| crystal | system | method | remark | result |
|---|---|---|---|---|
| Ir(111) with no preadsorbed species | band of the bend of CH bonded to two C and Ru (mixed with the rock of CH2 bonded to two C; the 4th highest in wavenumber of 5 such; 8 modes per cell) at the reacting site after the step Ru(EtCp)2 → C14H17Ru* + H* (Ru(EtCp)2 dissociates at a C-H bond of an ethyl's CH3), supercell cross-section 1.0 nm² | r²SCAN+rVV10 | such values missed their lab check in r2SCAN+rVV10; the product may have lower forms | harmonic wave number of the lowest-energy mode in the band 833 cm⁻¹; harmonic wave number of the uppermost mode in the band 927 cm⁻¹ |
| Ru(0001) with no preadsorbed species | band of the antisymmetric C-H stretch of CH3 bonded to Si (2 modes per cell) at the reacting site after the step SiHMe3 → SiMe3* + H*, supercell cross-section 1.0 nm² | r²SCAN+rVV10 | such values missed their lab check in r2SCAN+rVV10; the product may have lower forms | harmonic wave number of the lowest-energy mode in the band 3086 cm⁻¹; harmonic wave number of the uppermost mode in the band 3109 cm⁻¹ |
| Si(100)-(2×1) with the dangling bond of each dimer atom saturated by H | band of the Si-H stretch of SiH bonded to three Si (5 modes per cell) at the reacting site before the step Si-H* + Ir(acac)3 → Si-Ir(acac)2* + Hacac, supercell cross-section 1.2 nm² | r²SCAN+rVV10 | - | harmonic wave number of the lowest-energy mode in the band 2151 cm⁻¹; harmonic wave number of the uppermost mode in the band 2162 cm⁻¹; harmonic infrared absorption frequency for surface-normal polarisation 2162 cm⁻¹; band position (harmonic, electric vector parallel to the surface) 2153 cm⁻¹ |
| Q³ α-cristobalite SiO₂(101) surface (4.9 SiOH nm⁻²) | band of the C-H stretch of CH bonded to two C and Ru (the lower in wavenumber of 2 such; 3 modes per cell) at the reacting site after the step Ru(chd)(CO)3 → Ru(chd)(CO)2* + CO (chd = 1,3-cyclohexadiene), supercell cross-section 1.6 nm² | r²SCAN+rVV10 | such values missed their lab check in r2SCAN+rVV10; the product may have lower forms | harmonic wave number of the lowest-energy mode in the band 3118 cm⁻¹; harmonic wave number of the uppermost mode in the band 3134 cm⁻¹ |